Simulation summary

PtCuAg₂ in Pmm2, no. 25 / r2SCAN meta-GGA / states at Fermi level with spin-orbit coupling: 0.31 per eV per atom